Calculated properties

Q: What does G0W0@HSE06 with spin-orbit coupling give for Ge2SiAs3 in C2/m?
A: The inversion energy by G0W0 (negative if inverted) is 1.69 eV and the margin of the class by G0W0 is 1.69 eV.

Q: What does G0W0@HSE06 with spin-orbit coupling give for diamond cubic silicon?
A: The inversion energy by G0W0 (negative if inverted) is 3.55 eV and the margin of the class by G0W0 is 3.55 eV.

Q: What does G0W0@HSE06 with spin-orbit coupling give for CdSnSb2 in I-42d?
A: The inversion energy by G0W0 (negative if inverted) is -0.05 eV and the margin of the class by G0W0 is 0.05 eV.

Q: What does G0W0@HSE06 with spin-orbit coupling give for CaZn2As2 in P-3m1?
A: The inversion energy by G0W0 (negative if inverted) is 1.58 eV and the margin of the class by G0W0 is 1.58 eV.

Q: What does G0W0@HSE06 with spin-orbit coupling give for IrGeAs in Pmn2_1?
A: The inversion energy by G0W0 (negative if inverted) is 1.00 eV.